First-principles data

Compound; Space group; System; Functional; Remark; Result
monoclinic lanthanum cobalt niobium oxide La₅Co₃NbO₁₃; P2₁; -; r2SCAN+U; the magnetic order is undecided; "largest atomic moment 2.56 μB; magnetisation 0.00 T; lead of parallel spins over the best other order -51 meV per magnetic atom"
rhombohedral lithium gallium silicide LiGa₆Si; R3̄m; (123̄2) slab; r²SCAN; may be polar; surface energy 0.91 J/m²
rhombohedral magnesium nickel oxide MgNi₃O₇; R3̄; (0001) slab, nonmagnetic calculation; r²SCAN; -; ionization potential 8.47 eV
NaNbS2; P63/mmc; -; HSE; -; calculated band gap 1.15 eV